{"formula": "intermetallic SrRhZn", "sg": "P4/nmm, #129", "xc": "DFT-PBEsol", "remark": "without LO-TO splitting", "maximum zone-center phonon frequency (no LO-TO splitting) [cm-1]": 221}